Computed values

We ran GGA-PBEsol on Mg2Cd4S3Se3 (space group #156) and found that its hole mass (harmonic mean over directions) is 0.382 m_e.

We ran PBEsol+D3 on ordered Ga0.4Al0.6P0.6As0.4 (space group #160) (+0.75% equibiaxial strain in (0001)) and found that its mean electron effective mass is 0.12 m_e.